Computed values

Q: What does GGA-PBEsol give for MgMn3STe3 (C2)?
A: The magnetic moment is 0.0 μ_B/atom.

Q: What does r2SCAN-L give for BaPdP (P-6m2)?
A: The formation enthalpy is -1.0 eV per atom.

Task: estimate the GGA-PBEsol result for ZrZnAl2 (P4/mmm) (at 1.5 GPa).
Answer: minimum optical phonon frequency ω_min at the Γ point (imaginary modes negative) 140.9 1/cm

Q: What does r²SCAN give for CaSrZnN2 (I4mm)?
A: The conduction-band effective mass is 0.37 m0.

Task: estimate the GGA-PBEsol result for KTaAs2 (I-42d).
Answer: minimum optical phonon frequency ω_min at the Γ point (imaginary modes negative) 15.68 1/cm

Task: estimate the GGA-PBEsol result for Ge2O3 (P2_1/c).
Answer: direction-averaged hole mass mh (harmonic mean) 1.956 m0, Voigt–Reuss–Hill shear modulus 73.75 GPa, Young's modulus (Voigt–Reuss–Hill average) 185.4 GPa, Poisson's ratio (Voigt–Reuss–Hill average) 0.257 and aggregate compressional wave velocity VP 6.186 km/s

Task: estimate the MS-PBEl result for TaNiGa (F-43m) (+1% (001) biaxial strain).
Answer: ΔE vs. the undeformed cell 3.006 meV/atom and mean in-plane stress σ∥ (positive = tensile) 3.271 GPa

Task: estimate the TM result for Ta2GeSi3 (Cm).
Answer: mean density of states in a window of roughly ±0.2 eV centred on EF 0.274 states/eV per atom

Task: estimate the MS2 result for YPt6B2 (P6/mmm).
Answer: mean density of states in a window of roughly ±0.2 eV centred on EF 0.288 states/eV per atom

Task: estimate the HISS result for Na2HgSiS4 (I-42m).
Answer: minimum optical phonon frequency ω_min at the Γ point (imaginary modes negative) 52.70 1/cm

Q: What does LDA give for AlBN2 (Cm) ((100) biaxial strain, ε∥ = +1%, ε⊥ = 0)?
A: The ΔE vs. the undeformed cell is 4.120 meV/atom and the mean in-plane stress σ∥ (positive = tensile) is 7.332 GPa.

Task: estimate the GGA-PBEsol result for ilmenite CdSnO3 (R-3).
Answer: formation enthalpy -1.5 eV per atom

Q: What does r²SCAN give for Ag3SbS2Se2 (C2)?
A: The formation enthalpy is -0.2 eV per atom.

Q: What does r2SCAN+SOC give for Mo5Pt (Cmmm) (cell parameters taken from V5Pt)?
A: The mean density of states in a window of roughly ±0.2 eV centred on EF is 0.915 states/eV per atom.

Q: What does HSE give for Nb4Rh (I4/m)?
A: The V/N is 17 Å³ per atom.

Task: estimate the AM05 result for LiCa2AgF6 (R3).
Answer: V/N 14 Å³ per atom

Task: estimate the PET-MAD-S 1.6 (machine-learned potential) result for TaAg2Cu3 (P4mm).
Answer: V/N 14 Å³ per atom

Task: estimate the WC result for TlScF6 (R-3).
Answer: V/N 16 Å³ per atom

Q: What does HSE give for Cd3SSe2 (P3m1)?
A: The calculated Eg^dir is 1.617 eV.

Task: estimate the GGA-PBEsol result for IrPdNi2Ge2 (P4mm).
Answer: formation enthalpy -0.4 eV per atom

Task: estimate the r2SCAN+SOC result for LuSc2In2N5 (Imm2).
Answer: calculated Eg^dir 1.636 eV

Task: estimate the OFR2 result for Ti4MoCu3 (P4/mmm) (remark: doubtful: it includes the strain energy of another functional's geometry).
Answer: formation enthalpy -0.1 eV per atom

Task: estimate the r²SCAN result for TiNb2Si2 (P4/mbm).
Answer: formation enthalpy -0.8 eV per atom

Task: estimate the r²SCAN result for Ba2InO3Br (P4/nmm) (+1% (001) biaxial strain).
Answer: minimum optical phonon frequency ω_min at the Γ point (imaginary modes negative) 38.16 1/cm, average high-frequency dielectric constant 3.991 and directionally averaged long-wavelength refractive index 1.998